Computed values

| Compound | Symmetry | Method | Result |
|---|---|---|---|
| Li2HgCl4 | P-42m | r2SCAN+rVV10 | distance to the next valence band 0.00 eV |
| MnGeO | P1 | DFT (r2SCAN) | plasma frequency 3.82 eV; rms Fermi velocity 5.44 ×10⁵ m/s; resistivity times mean free path 21.3 ×10⁻¹⁶ Ω m²; lowest plasma frequency 0.92 eV; highest plasma frequency 5.32 eV; resistivity times mean free path along best axis 13.8 ×10⁻¹⁶ Ω m² |